Computed values

## Mn$_2$N (space group No. 194), at 2 GPa
TM results
density of states within about 0.2 eV of the Fermi level: 0.922 states/eV per atom

## MgSnZn$_2$Te$_4$ (space group No. 12), in the CdSnZn$_2$Te$_4$ lattice
DFT-r2SCAN results
density of states within about 0.2 eV of the Fermi level: 0.130 states/eV per atom

## CaPdGa$_6$ (space group No. 123)
DFT-HSE06 results
density of states within about 0.2 eV of the Fermi level: 0.252 states/eV per atom
shear modulus (Hill average): 31.06 GPa
Young's modulus (Hill average): 81.28 GPa
elastic constant C11: 117.3 GPa
elastic constant C12: 31.35 GPa
elastic constant C13: 54.51 GPa

## RuCu$_3$ (space group No. 65)
vdW-DF2 results
density of states within about 0.2 eV of the Fermi level: 0.433 states/eV per atom